According to HSE06, La3SnN2 (space group I4/mmm) (on the lattice of La3SnO2) has a density of states N(E) averaged over approximately E_F ± 0.2 eV of 0.336 states/eV per atom.
According to PBEsol+SOC, PuOF (space group P4/nmm) (remark: doubtful) has a density of states N(E) averaged over approximately E_F ± 0.2 eV of 1.181 states/eV per atom.